Computed values

According to ωB97M-V/SMD//B3LYP-D4, the intermediate in the aqueous cleavage of the Si-C bond of Si(OH)F2-CH2SiH3 (a cluster model of SiC or SiCO) by F⁻ with NH4⁺ (3 further explicit waters, etchant at 1 mol/L, its parts already together, associative path; at this point: adduct) has a Wiberg index of the scissile Si–C bond to the leaving group of 0.75, an IAO-derived charge of the silicon center of 1.91 e and a partial charge on the leaving carbon from intrinsic atomic orbital analysis of -1.13 e. At the TASK on r²SCAN geometries level, rutile GeO2 (P42/mnm) doped with Hf on 4.17% of the Ge sites (1.5×10²¹ cm⁻³) (periodically repeated neutral dopants, lattice constants fixed at the undoped r2SCAN values, no SOC) (remark: not checked against measurements) shows an impurity potential seen by electrons 1.54 eV from E_C at a crystal momentum transfer of 0.73 Å⁻¹ (rms matrix element × V_cell) of 31 eV Å³. According to RPBE on r²SCAN geometries, cadmium substituting for iridium (Cd(Ir)) in iridium monosilicide (IrSi) (Pnma) (Δμ_i ≤ 0 and vacancy E_f ≥ 0 as the only bounds on the rich limits, no limits from other compounds) (remark: not checked against measurements) has a solution energy of Cd under Ir-rich conditions, relative to bulk Cd of 1.80 eV and a solution energy of Cd under Si-rich conditions, relative to bulk Cd of 0.47 eV. According to r²SCAN+rVV10//rev-vdW-DF2, Ir(CH2CHCH2)(CH2CHCH)* → Ir(CH2CHCH2)* + CH2CHCH* over IrAl(110) terminated by Al and Ir, AlCl precoverage 5.9 nm⁻² (periodic surface cell of 1.02 square nanometres) (remark: this method puts whole depositions too far uphill; the layer rearranges into a higher form than its reference, and a lower one may exist; an adsorbed state may be short-lived) has an energy change of the surface reaction, each species adsorbed on its own of -2.38 eV. At the r2SCAN level, Ru (Fm-3m) (in biaxial tension in (100), equal strains in the plane, free along its normal) (remark: run without spin, though a magnetic state lies lower at the highest stress; past the first instability in r2SCAN) shows a relative volume change at 13% biaxial strain of 11.2 % and a relative volume change at 14% biaxial strain of 0.6 %. At the r2SCAN level, MgZnO2, Pmc2₁ phase, with 12.5% of Mg replaced by Si (2.6 × 10^21 cm^-3) (ordered alloy, neutral dopants in a periodic supercell, undoped r2SCAN lattice parameters, without SOC) (remark: not checked against measurements) shows a Fermi level position above the CBM (pristine host, same electron density, compensating jellium) of 2.213 eV. According to PBEsol, diffusion of the pair of substitutional Mn and a vacancy on Ti sites along the (131) twin boundary in C54 TiSi2 (lattice parameters labelled so that a < b < c) (remark: not checked against measurements; a lower path may exist) has a migration barrier along [10-1] of 4.00 eV, a migration activation energy in-plane, at right angles to [10-1] of 4.56 eV, an excess migration barrier over bulk for the easiest direction of -0.11 eV and a migration barrier in the easiest direction minus the bulk's, plus the segregation energy of -1.34 eV. According to PBEsol (partly with r²SCAN force constants) + T-matrix and Boltzmann transport, nickel substituting for indium (Ni(In)) in zinc-blende indium(III) arsenide (F-43m) (neutral charge state, spin magnetic moment 3 μ_B) (remark: the same calculation in r2SCAN missed its lab check; leaves out scattering by the defect's spin or reorientation; the change in the bonds probably reaches beyond the atoms calculated; from a small supercell, whose images affect the defect strongly; the host's gap nearly or wholly closes in this functional; sensitive to a small gap between the defect's levels) has a lattice contribution to the thermal conductivity at 300 K with 1 × 10¹⁷ defects per cm³ of 20.8 W/(m·K), a lattice thermal conductivity (LTC) with 1 × 10^18 defects/cm^3 at T = 300 K of 20.6 W/(m·K), a phonon thermal conductivity at 300 K and a defect density of 1 × 10¹⁹ cm⁻³ of 19.4 W/(m·K), a phonon thermal conductivity at 300 K and a defect density of 1 × 10²⁰ cm⁻³ of 13.7 W/(m·K) and a 300 K lattice thermal conductivity at a defect density of 1E21 cm-3 of 6.27 W/(m·K). According to r²SCAN+rVV10, Zr/Pt(111) (single adatom) (remark: the program warned about an electronic state) has a shortest interatomic distance to Pt at the top of the lowest hopping barrier of 2.40 Å, a height above the topmost atom of the clean surface at the saddle point of the lowest-barrier hop of 1.81 Å, a Bader charge at the transition state of the lowest-barrier hop of 1.65 e and a size of the adatom's Hirshfeld spin moment at the activated state of the easiest hop of 0.00 Bohr magnetons. According to PBEsol on r²SCAN geometries, a struck Si lattice atom in disilicon dinitride oxide (Si2N2O) (sinoite-type, a > b > c, 3 N + 1 O coordinated site, 200 atoms, T = 0 K, PKA direction [-0.25 0.69 1], 46° off the closest bond, passing 0.5 Å from the O atom 3.3 Å ahead, one run with a 46.9 eV recoil) (remark: not checked against measurements) has a stored energy of the relaxed damage of 7.47 eV. At the HISS level, an O vacancy with 2 N in place of 2 O beside it near the interface of amorphous SiO2 on amorphous InGaZnO4 (model 2) (2.3 Å into the amorphous InGaZnO4 from interface 1) (remark: one site in one model; the glass itself may hold the carrier; involves a charge at which two N have bonded as N2 or its anion; the defect moves or rebonds away from this site; includes a wider rearrangement of the stack; an unsure charge correction; its depth differs with its charge; the same calculation in HSE06 missed its lab check) shows an E_t − E_v (+5/0), a-InGaZnO4 of 3.02 eV. According to LAK on r²SCAN geometries, an In atom (bonded to 6 O at 2.14 to 2.29 Å) in amorphous indium gallium oxide with an atomic In:Ga ratio of 3:1 (no defects, quench #7) (remark: such values missed their lab check, which had only other elements; a learned potential made the glass; the sign means little, as η is near 1) has a C_Q(¹¹⁵In) of 147 MHz.